Computed values

HfV<sub>2</sub>O<sub>6</sub> [C222] / GGA-PBE / d<sub>max</sub> from O to its first coordination shell: 1.950 Å
Pb5SiC2 [P3m1], -0.75% biaxial strain in the (0001) plane / GGA-PBEsol / perpendicular strain ε<sub>⊥</sub> along the (0001) normal: 0.736 %
MoReS<sub>4</sub> [R3m], pressurized to 4.5 GPa / vdW-DF-cx / calculated bandgap energy: 0.00 eV
YNbO<sub>4</sub> (yttrium niobate) [P2/c], relaxed from the Pc structure / SevenNet-0 (machine-learned potential) / formation enthalpy: -3.13 eV/atom
ZrSSe [P-3m1] / PBE+D3(BJ) / ρ<sub>calc</sub>: 4.850 g/cm3 / mean nearest-neighbour distance: 2.598 Å / unit cell dimension a: 3.688 Å / length of lattice vector c: 11.76 Å / mean distance between the zirconium site and the 6 closest atoms: 2.622 Å
NaTi2V3O8 [Cm] / PBE+U / highest spin moment of any atom: 2.500 μB
Mn<sub>2</sub>CoNiSb<sub>2</sub> [R3m], (11-20) in-plane biaxial strain of +1.6% / GGA-PBE / perpendicular strain ε<sub>⊥</sub> along the (11-20) normal: -1.363 %
Sn<sub>2</sub>Pb<sub>3</sub>Si<sub>3</sub> [R3m] / GGA-PBE / DOS near E<sub>F</sub> (about ±0.2 eV): 0.139 states/eV per atom